Calculated properties

With Boltzmann equation in r2SCAN+U, we obtain for MnV₂F₆ (C2/m) (temperature: 300) (remark: without scattering by spins) a κl,avg (300 K, phonon BTE, r2SCAN+U) of 7.96 W/m·K, a lattice thermal conductivity along the least conductive direction at 300 K (r2SCAN+U) of 3.53 W/m·K and a maximum-to-minimum directional phonon thermal conductivity ratio at 300 K from r²SCAN+U of 3.8.
With Boltzmann equation in r2SCAN+U, we obtain for NaCuO2 (Cmcm) (temperature: 300) a κl,avg (300 K, phonon BTE, r2SCAN+U) of 13.03 W/m·K, a lattice thermal conductivity along the least conductive direction at 300 K (r2SCAN+U) of 4.12 W/m·K, a maximum-to-minimum directional phonon thermal conductivity ratio at 300 K from r²SCAN+U of 7.4, a r2SCAN+U average phonon linewidth-to-frequency ratio at 300 K of 1.9 % and a relative contribution of phonon coherences to the lattice thermal conductivity at 300 K (BTE, r2SCAN+U) of 3.95 %.
With Boltzmann equation in r2SCAN+U, we obtain for AgCu₃O₂ (Ibam) (temperature: 300) a κl,avg (300 K, phonon BTE, r2SCAN+U) of 1.64 W/m·K, a κ_lat along the lowest-conductivity axis (T = 300 K, BTE, r²SCAN+U) of 1.56 W/m·K, a lattice thermal conductivity anisotropy κ_max/κ_min at 300 K (r2SCAN+U, BTE) of 1.08, a mean relative phonon linewidth at 300 K (BTE, r2SCAN+U) of 5.91 % and a relative contribution of phonon coherences to the lattice thermal conductivity at 300 K (BTE, r2SCAN+U) of 19.36 %.
Calculations on Cd2NiO4 (P4122) (temperature: 300, grain: 20) with Boltzmann equation in r2SCAN+U yield a κl,avg (300 K, phonon BTE, r2SCAN+U) of 4.05 W/m·K, a κ_lat along the lowest-conductivity axis (T = 300 K, BTE, r²SCAN+U) of 3.97 W/m·K, a lattice thermal conductivity anisotropy κ_max/κ_min at 300 K (r2SCAN+U, BTE) of 1.06, a mean relative phonon linewidth at 300 K (BTE, r2SCAN+U) of 2.05 %, a relative contribution of phonon coherences to the lattice thermal conductivity at 300 K (BTE, r2SCAN+U) of 8.15 % and a mean LTC in 20 nm grains at 300 K from Boltzmann transport calculations using r2SCAN with a Hubbard U correction of 1.52 W/m·K.
Calculations on NiSiO3 (R-3) (temperature: 300) with Boltzmann equation in r2SCAN+U (remark: without scattering by spins) yield a κl,avg (300 K, phonon BTE, r2SCAN+U) of 23.30 W/m·K, a lattice thermal conductivity along the least conductive direction at 300 K (r2SCAN+U) of 21.4 W/m·K and a lattice thermal conductivity anisotropy κ_max/κ_min at 300 K (r2SCAN+U, BTE) of 1.14.
With Boltzmann equation in r2SCAN+U, we obtain for PbCu₂O₂ (C2/c) (temperature: 300) a κl,avg (300 K, phonon BTE, r2SCAN+U) of 2.77 W/m·K, a κ_lat along the lowest-conductivity axis (T = 300 K, BTE, r²SCAN+U) of 2.47 W/m·K, a lattice thermal conductivity anisotropy κ_max/κ_min at 300 K (r2SCAN+U, BTE) of 1.34, a mean relative phonon linewidth at 300 K (BTE, r2SCAN+U) of 2.19 % and a relative contribution of phonon coherences to the lattice thermal conductivity at 300 K (BTE, r2SCAN+U) of 5.93 %.
Calculations on MoPO₄ (Cmcm) (temperature: 300) with Boltzmann equation in r2SCAN+U (remark: without scattering by spins) yield a κl,avg (300 K, phonon BTE, r2SCAN+U) of 25.47 W/m·K, a lattice thermal conductivity along the least conductive direction at 300 K (r2SCAN+U) of 19.5 W/m·K and a lattice thermal conductivity anisotropy κ_max/κ_min at 300 K (r2SCAN+U, BTE) of 1.63.
With Boltzmann equation in r2SCAN+U, we obtain for SrCu₁₀O₆ (P2₁/c) (temperature: 300) a κl,avg (300 K, phonon BTE, r2SCAN+U) of 1.04 W/m·K, a κ_lat along the lowest-conductivity axis (T = 300 K, BTE, r²SCAN+U) of 0.91 W/m·K, a lattice thermal conductivity anisotropy κ_max/κ_min at 300 K (r2SCAN+U, BTE) of 1.38, a r2SCAN+U average phonon linewidth-to-frequency ratio at 300 K of 3.4 % and a relative coherence contribution to the lattice thermal conductivity at 300 K (r2SCAN+U) of 42 %.
With Boltzmann equation in r2SCAN+U+rVV10, we obtain for VO(SO4) (P4) (temperature: 300) (remark: without scattering by spins) a κl,avg (300 K, phonon BTE, r2SCAN+U) of 10.56 W/m·K, a lattice thermal conductivity along the least conductive direction at 300 K (r2SCAN+U) of 6.05 W/m·K and a maximum-to-minimum directional phonon thermal conductivity ratio at 300 K from r²SCAN+U of 2.1.
Calculations on CsNi₂CoO₆ (P3̄1m) (temperature: 300) with Boltzmann equation in r2SCAN+U yield a κl,avg (300 K, phonon BTE, r2SCAN+U) of 45.98 W/m·K, a lattice thermal conductivity along the least conductive direction at 300 K (r2SCAN+U) of 1.33 W/m·K, a maximum-to-minimum directional phonon thermal conductivity ratio at 300 K from r²SCAN+U of 51.2, a r2SCAN+U average phonon linewidth-to-frequency ratio at 300 K of 0.7 % and a relative contribution of phonon coherences to the lattice thermal conductivity at 300 K (BTE, r2SCAN+U) of 1.14 %.
With Boltzmann equation in r2SCAN+U, we obtain for KFe2SbO6 (R-3) (temperature: 300) (remark: without scattering by spins) a κl,avg (300 K, phonon BTE, r2SCAN+U) of 5.56 W/m·K, a lattice thermal conductivity along the least conductive direction at 300 K (r2SCAN+U) of 1.39 W/m·K and a maximum-to-minimum directional phonon thermal conductivity ratio at 300 K from r²SCAN+U of 5.5.
With Boltzmann equation in r2SCAN+U, we obtain for WBO₃ (R3̄c) (temperature: 300, grain: 20) (remark: without scattering by spins) a κl,avg (300 K, phonon BTE, r2SCAN+U) of 35.24 W/m·K, a κ_lat along the lowest-conductivity axis (T = 300 K, BTE, r²SCAN+U) of 33.54 W/m·K, a lattice thermal conductivity anisotropy κ_max/κ_min at 300 K (r2SCAN+U, BTE) of 1.08 and an average lattice thermal conductivity at 300 K for a grain size of 20 nm (r2SCAN+U) of 8.1 W/m·K.
With Boltzmann equation in r2SCAN+U, we obtain for TlCuO (I4₁/a) (temperature: 300) a κl,avg (300 K, phonon BTE, r2SCAN+U) of 0.38 W/m·K, a κ_lat along the lowest-conductivity axis (T = 300 K, BTE, r²SCAN+U) of 0.37 W/m·K, a lattice thermal conductivity anisotropy κ_max/κ_min at 300 K (r2SCAN+U, BTE) of 1.12, a mean relative phonon linewidth at 300 K (BTE, r2SCAN+U) of 7.64 % and a relative contribution of phonon coherences to the lattice thermal conductivity at 300 K (BTE, r2SCAN+U) of 52.96 %.
Calculations on Cu₂MoO₄ (C2/c) (temperature: 300) with Boltzmann equation in r2SCAN+U yield a κl,avg (300 K, phonon BTE, r2SCAN+U) of 3.67 W/m·K, a κ_lat along the lowest-conductivity axis (T = 300 K, BTE, r²SCAN+U) of 1.37 W/m·K, a lattice thermal conductivity anisotropy κ_max/κ_min at 300 K (r2SCAN+U, BTE) of 5.41, a mean relative phonon linewidth at 300 K (BTE, r2SCAN+U) of 3.26 % and a relative contribution of phonon coherences to the lattice thermal conductivity at 300 K (BTE, r2SCAN+U) of 7.81 %.
With Boltzmann equation in r2SCAN+U, we obtain for LiCuO₂ (C2/m) (temperature: 300) a κl,avg (300 K, phonon BTE, r2SCAN+U) of 15.52 W/m·K, a lattice thermal conductivity along the least conductive direction at 300 K (r2SCAN+U) of 5.68 W/m·K, a maximum-to-minimum directional phonon thermal conductivity ratio at 300 K from r²SCAN+U of 5.8, a r2SCAN+U average phonon linewidth-to-frequency ratio at 300 K of 3.6 % and a relative contribution of phonon coherences to the lattice thermal conductivity at 300 K (BTE, r2SCAN+U) of 2.04 %.
With Boltzmann equation in r2SCAN+U, we obtain for VF₂ (vanadium(II) fluoride) (Pmn2₁) (temperature: 300) (remark: without scattering by spins) a κl,avg (300 K, phonon BTE, r2SCAN+U) of 7.59 W/m·K, a lattice thermal conductivity along the least conductive direction at 300 K (r2SCAN+U) of 3.07 W/m·K and a maximum-to-minimum directional phonon thermal conductivity ratio at 300 K from r²SCAN+U of 4.7.